formula, space group, system, method, remark, result
alpha-quartz SiO₂, "P3₂21, #154", "Nᵢ, charge -2, spin 1/2, about C1 symmetry, nucleus: O with 2 Si at 1.71 to 1.76 Å, part of the defect, 2.14 Å from the atom with the most spin", HSE06, this charge is never the stable one, isotropic hyperfine parameter a for ¹⁷O -23.7 MHz; anisotropic ¹⁷O hyperfine coupling constant b (A∥ = a + 2b) -45.0 MHz; ¹⁷O nuclear quadrupole coupling e²Qq/h 4.30 MHz; quadrupolar asymmetry parameter ηQ 0.15; ∫(ρ↑ − ρ↓) dV over the atom's Voronoi cell 0.254 electrons; integrated s spin density inside the atomic PAW sphere 0.005 electrons
m-ZrO₂, -, "Oᵢ, charge +1, spin 1/2, about C1 symmetry, nucleus: O with 3 Zr at 2.07 to 2.15 Å and 1 O at 2.24 Å, 2.24 Å from the atom with the most spin", r2SCAN on HSE06 geometries, this charge is never the stable one; in a test radical the isotropic part was over 25% off the all-electron value, isotropic hyperfine parameter a for ¹⁷O -34.9 MHz; anisotropic ¹⁷O hyperfine coupling constant b (A∥ = a + 2b) -29.8 MHz
baddeleyite-type HfO₂, -, "S_O, charge -1, spin 1/2, on the O site with 3 Hf at a mean 2.08 Å, about C1 symmetry, nucleus: O with 3 Hf at 2.02 to 2.15 Å, 2.15 Å from the atom with the most spin", DD-PBE0 on HSE06 geometries, -, isotropic hyperfine parameter a for ¹⁷O -2.55 MHz; anisotropic ¹⁷O hyperfine coupling constant b (A∥ = a + 2b) -2.39 MHz; ¹⁷O nuclear quadrupole coupling e²Qq/h 1.61 MHz; ∫(ρ↑ − ρ↓) dV over the atom's Voronoi cell 0.053 electrons
alpha-Al₂O₃, -, "Zn_Al, charge +1, spin 1, about C3 symmetry, nucleus: O with 4 Al at 1.87 to 1.99 Å, 2.63 Å from the atom with the most spin, mean of 3 alike", PBEsol on HSE06 geometries, -, isotropic hyperfine parameter a for ¹⁷O -2.05 MHz; anisotropic ¹⁷O hyperfine coupling constant b (A∥ = a + 2b) -5.03 MHz; ¹⁷O nuclear quadrupole coupling e²Qq/h 1.33 MHz; ∫(ρ↑ − ρ↓) dV over the atom's Voronoi cell 0.063 electrons